Simulation summary

Within GGA-PBE, LuGa2AlO6 [R3, No. 146] is found to have a harmonic average of the effective mass of holes over crystal directions of 2.657 m_e.